According to r2SCAN, the neutral hafnium vacancy in hexagonal Hf$_2$GaN (space group #194) (32-atom cell) has an average outward displacement of the defect's nearest neighbors of 0.095 Å and a maximum atomic displacement in the host lattice of 0.148 Å.
According to r2SCAN, the neutral titanium vacancy in monoclinic TiTa$_2$Nb$_6$ (space group #12) (36-atom cell) has an average outward displacement of the defect's nearest neighbors of -0.032 Å and a maximum atomic displacement in the host lattice of 0.126 Å.
At the r2SCAN level, a neutral Pd-on-Co antisite in CoPdGe4 (space group R-3m) (24-atom cell) shows an average outward displacement of the defect's nearest neighbors of 0.106 Å and a maximum atomic displacement in the host lattice of 0.121 Å.
At the r2SCAN level, the neutral indium vacancy (11-fold site) in tetragonal HfCoIn$_5$ (space group #123) (28-atom cell) shows an average outward displacement of the defect's nearest neighbors of -0.143 Å and a maximum atomic displacement in the host lattice of 1.393 Å.
According to r2SCAN+D3(BJ), the neutral selenium vacancy in hexagonal Mo$_2$S$_2$SeTe (space group #187) (36-atom cell) has an average outward displacement of the defect's nearest neighbors of -0.011 Å and a maximum atomic displacement in the host lattice of 0.067 Å.
At the r2SCAN level, the neutral sulfur vacancy (site 2 of 3) in monoclinic Sc$_8$P$_3$S$_4$ (space group #12) (30-atom cell) shows an average outward displacement of the defect's nearest neighbors of 0.025 Å and a maximum atomic displacement in the host lattice of 0.069 Å.
At the r2SCAN level, the neutral hafnium vacancy (site 3 of 3) in monoclinic Hf$_6$VC$_7$ (space group #12) (42-atom cell) shows an average outward displacement of the defect's nearest neighbors of 0.117 Å and a maximum atomic displacement in the host lattice of 0.143 Å.
At the r2SCAN level, the neutral nickel vacancy in cubic Fe$_6$NiGaN$_2$ (space group #225) (40-atom cell) shows an average outward displacement of the defect's nearest neighbors of 0.084 Å and a maximum atomic displacement in the host lattice of 0.084 Å.